Calculated properties

r2SCAN+rVV10 predicts that GeSe (P21/m) (on the lattice of SnSe) has a highest zone-center phonon frequency of the computed cell of 201.2 cm^-1.
DFT-r2SCAN predicts that monoclinic SrN3I (P2_1/m) has an E_f of -0.74 eV/atom.
M11-L predicts that tetragonal CsBiF4 (P4/mmm) has a directional harmonic mean hole mass ⟨1/mh*⟩⁻¹ of 1.655 mₑ.
revTPSS gives In4Al2PAs5 (P3m1) a CBM effective mass of 0.05 mₑ.